Calculated properties

Compound & Symmetry & Method & Computed direct band gap [eV] & Computed band-gap energy (incl. SOC) [eV] \\
\hline
ZrTi2O6 (zirconium titanium oxide) & No. 1 & DFT-HSE06 & 4.38 & 4.38 \\